First-principles data

the gas-phase dissociation ZrCl2(NMe2)⁺ → ZrCl(NMe2) + Cl⁺
functional: ωB97M-V//ωB97X-D3(BJ)
remark: not checked against measurements; a ground state's spin is unsure
ΔE_diss(0 K): 11.65 eV

gas-phase dissociation In(C5Me5)Me2⁻ (rearranged) → InMe2 + C5Me5⁻
functional: ωB97M-V//ωB97X-D3(BJ)
remark: not checked against measurements
ΔE_diss(0 K): 1.53 eV

gas-phase dissociation HfPh(OMe)3⁻ → HfPh(OMe)2 + OCH3⁻
functional: ωB97M-V//ωB97X-D3(BJ)
remark: not checked against measurements; the ion is at best metastable
ΔE_diss(0 K): 3.42 eV

the gas-phase dissociation Zn(allyl)⁻ → Zn + allyl⁻
functional: ωB97M-V//ωB97X-D3(BJ)
remark: not checked against measurements
ΔE_diss(0 K): 0.73 eV

gas-phase fragmentation of the MoF(OH)⁻ anion to F⁻ and neutral Mo(OH)
functional: ωB97M-V//ωB97X-D3(BJ)
remark: not checked against measurements; a ground state's spin is unsure
ΔE_diss(0 K): 2.95 eV

gas-phase reaction HfF3(NH2)⁻ → HfF3 + NH2⁻
functional: ωB97M-V//ωB97X-D3(BJ)
remark: not checked against measurements
ΔE_diss(0 K): 4.04 eV

gas-phase dissociation MoO2EtCl⁺ → MoO2Cl⁺ + C2H5
functional: ωB97M-V//ωB97X-D3(BJ)
remark: not checked against measurements
ΔE_diss(0 K): 2.30 eV

gas-phase dissociation IrCp(CO)(OH2)⁺ → IrCp(OH2)⁺ + CO
functional: ωB97M-V//ωB97X-D3(BJ)
remark: not checked against measurements; far from the other functionals
ΔE_diss(0 K): 2.21 eV

gas-phase dissociation Nb(NMe2)2⁺ → Nb(NMe2) + NMe2⁺
functional: ωB97M-V//ωB97X-D3(BJ)
remark: not checked against measurements; a ground state's spin is unsure; the ion is taken intact, though it has a lower isomer
ΔE_diss(0 K): 6.72 eV

the gas-phase dissociation TeF2⁺ → TeF⁺ + F
functional: ωB97M-V//ωB97X-D3(BJ)
remark: not checked against measurements
ΔE_diss(0 K): 3.56 eV

gas-phase dissociation Ir(thd)(CO)⁻ → Ir(thd)⁻ + CO, thd: 2,2,6,6-tetramethyl-3,5-heptanedionato
functional: ωB97M-V//ωB97X-D3(BJ)
remark: not checked against measurements; far from the other functionals; a ground state's spin is unsure
ΔE_diss(0 K): 3.92 eV

the gas-phase dissociation Ir(CO)(PH3)⁻ → Ir(CO)⁻ + PH3
functional: ωB97M-V//ωB97X-D3(BJ)
remark: not checked against measurements; unsure, as CCSD(T) disagrees; includes a large, rough spin-orbit shift
ΔE_diss(0 K): 1.74 eV

gas-phase fragmentation of the WSF2⁻ anion to F⁻ and neutral WSF
functional: ωB97M-V//ωB97X-D3(BJ)
remark: not checked against measurements
ΔE_diss(0 K): 4.50 eV

the gas-phase dissociation TeMe(NHMe)⁻ → TeMe⁻ + NHMe
functional: ωB97M-V//ωB97X-D3(BJ)
remark: not checked against measurements; the ion is at best metastable
ΔE_diss(0 K): 0.26 eV

InH2(AsH3)⁺ → AsH3⁺ + InH2 (gas phase)
functional: ωB97M-V//ωB97X-D3(BJ)
remark: not checked against measurements
ΔE_diss(0 K): 4.08 eV

the gas-phase dissociation Ti(MeCp)I3⁻ → Ti(MeCp)I2 + I⁻
functional: ωB97M-V//ωB97X-D3(BJ)
remark: not checked against measurements; far from the other functionals
ΔE_diss(0 K): 1.88 eV

the gas-phase dissociation SnCl2(NMe2)⁻ → SnCl2 + NMe2⁻
functional: ωB97M-V//ωB97X-D3(BJ)
remark: not checked against measurements
ΔE_diss(0 K): 3.69 eV

gas-phase dissociation Fe(CO)4(NCMe)⁺ → Fe(CO)3(NCMe)⁺ + CO, NCMe: acetonitrile
functional: ωB97M-V//ωB97X-D3(BJ)
remark: not checked against measurements; far from the other functionals; the double hybrid and the other functionals disagree; a ground state's spin is unsure
ΔE_diss(0 K): 0.63 eV

gas-phase dissociation TaCl4(OEt)⁻ → TaCl4 + OEt⁻
functional: ωB97M-V//ωB97X-D3(BJ)
remark: not checked against measurements
ΔE_diss(0 K): 4.67 eV

gas-phase dissociation In(NMe2)⁻ → In + NMe2⁻
functional: ωB97M-V//ωB97X-D3(BJ)
remark: not checked against measurements; more diffuse functions might bind the anion more
ΔE_diss(0 K): 2.07 eV

gas-phase dissociation AlMe3(py)⁻ → AlMe2(py) + CH3⁻, py: pyridine
functional: ωB97M-V//ωB97X-D3(BJ)
remark: not checked against measurements
ΔE_diss(0 K): 3.85 eV

gas-phase dissociation WOCl4(PMe3)⁺ (in loosely held pieces) → WOCl3(PMe3) + Cl⁺
functional: ωB97M-V//ωB97X-D3(BJ)
remark: not checked against measurements
ΔE_diss(0 K): 6.60 eV

gas-phase dissociation Pd(allyl)(OH)⁻ → Pd(OH)⁻ + allyl
functional: ωB97M-V//ωB97X-D3(BJ)
remark: not checked against measurements
ΔE_diss(0 K): 2.36 eV

gas-phase dissociation AsH2(NEt2)⁻ → AsH(NEt2)⁻ + H
functional: ωB97M-V//ωB97X-D3(BJ)
remark: not checked against measurements; the ion is at best metastable
ΔE_diss(0 K): 1.23 eV

gas-phase dissociation tBuNH2⁺ → NHtBu⁺ (rearranged) + H, parent molecule: tert-butylamine
functional: ωB97M-V//ωB97X-D3(BJ)
remark: not checked against measurements
ΔE_diss(0 K): 0.64 eV

gas-phase dissociation Mo(NtBu)Br2⁻ → MoBr2 + NtBu⁻
functional: ωB97M-V//ωB97X-D3(BJ)
remark: not checked against measurements; a ground state's spin is unsure
ΔE_diss(0 K): 6.21 eV

gas-phase fragmentation of the RuH(PF3)2⁻ anion to H⁻ and neutral Ru(PF3)2
functional: ωB97M-V//ωB97X-D3(BJ)
remark: not checked against measurements; a ground state's spin is unsure
ΔE_diss(0 K): 4.18 eV

reaction NH2I⁺(g) → NH2⁺(g) + I(g)
functional: ωB97M-V//ωB97X-D3(BJ)
remark: not checked against measurements
ΔE_diss(0 K): 3.96 eV

gas-phase dissociation InBr3(PMe3)⁺ (in loosely held pieces) → InBr3⁺ + PMe3
functional: ωB97M-V//ωB97X-D3(BJ)
remark: not checked against measurements
ΔE_diss(0 K): 2.85 eV

gas-phase dissociation HfCl(OEt)⁻ → HfCl⁻ + OEt
functional: ωB97M-V//ωB97X-D3(BJ)
remark: not checked against measurements; a structure keeps a stray imaginary mode
ΔE_diss(0 K): 5.64 eV

the gas-phase dissociation CH2(SiMe3)2⁺ → (CH3)2SiCH2Si(CH3)3⁺ (rearranged) + CH3, parent molecule: bis(trimethylsilyl)methane
functional: ωB97M-V//ωB97X-D3(BJ)
remark: not checked against measurements
ΔE_diss(0 K): 0.83 eV

gas-phase dissociation MoCl(NCMe)2⁺ → MoCl(NCMe)⁺ + MeCN, NCMe: acetonitrile
functional: ωB97M-V//ωB97X-D3(BJ)
remark: not checked against measurements
ΔE_diss(0 K): 2.00 eV